Calculated properties

DFT-r2SCAN gives the (11-20) surface of RuNiGe4 (R-3m) (6.1 Å film) an E_vac − EF of 4.60 eV.